Simulation summary

According to HSE06, NaBrF2 (R-3m) (-3.6% biaxial strain in the (0001) plane) has an out-of-plane strain ε⊥ for the (0001) orientation of 1.988 %.
At the r2SCAN level, Hf3TaS2Te5Se (Pm) ((010)-plane biaxial strain: -3%) shows a near-Fermi-level density of states (DOS, window half-width ≈ 0.4 eV) of 0.355 states/eV per atom.
At the CHGNet 0.3.0 (machine-learned potential) level, ZrTiTa12W2 (Fm-3) (+2% strain applied along the [110] axis) shows a ΔE vs. the undeformed cell of 1.736 meV per atom and a tension-positive uniaxial stress of 1.509 GPa.
According to r2SCAN, Au7Ni2 (P-31m) (-1% uniaxial strain along [1-100]) has an average volume per atom of 16.1 Å³ per atom.
According to PBEsol+DMFT, Sr2PdGa3 (P-6m2) has a largest long-lived d-shell local moment in the paramagnetic state of 0.021 Bohr magnetons, a maximum short-time (τ = 0) d-shell moment of 0.612 Bohr magnetons and a quasiparticle mass enhancement 1/Z of 1.002.
At the PBEsol level, Y3ZrO (Pm-3m) shows an average volume per atom of 21.7 Å³ per atom.
At the r2SCAN level, La3Pd4Ga4 (Immm) shows a theoretical energy gap of 0.00 eV.
According to MACE-MPA-0 (machine-learned potential), Pd4NiCuSn2 (Pmmm) (applied [010]–[001] shear of +1.5%) has a ΔE vs. the undeformed cell of 0.654 meV per atom and a shearing stress (τ) of 0.891 GPa.
According to PBEsol, V3Cr3Ge2 (R32) ((0001)-plane biaxial strain: +1.6%) has an average volume per atom of 12.5 Å³ per atom.
According to r2SCAN, MgCd3 (Pmmn) (at the lattice parameters of MgAg3) has a theoretical energy gap of 0.00 eV. Experiment gives unstrained MgCd3 (DO_19, P63/mmc) a band gap of 0 eV (a metal, no gap).
At the PBEsol level, V3B2 (P4/mbm) shows a refractive index at a wavelength of 589 nm of 3.568 and a refractive index at a wavelength of 193 nm of 1.456.
According to HSE06, NaLiGeTeO6 (R3) (+1% biaxial strain in the (0001) plane) has a theoretical energy gap of 4.98 eV.
According to vdW-DF, ReW2S6 (Cm) (remark: doubtful: it includes the strain energy of another functional's geometry) has a ΔHf of -0.72 eV per atom.
At the HSE06 level, HfZr2SiC4 (P3m1) shows a theoretical minimum direct band gap of 1.980 eV.
According to rev-vdW-DF2, rhombohedral InSe (-1% strain applied along the [1-100] axis) has an average volume per atom of 29.7 Å³ per atom.
At the vdW-DF level, LaPdSi2 (Cmcm) shows a near-Fermi-level density of states (DOS, window half-width ≈ 0.2 eV) of 0.417 states/eV per atom.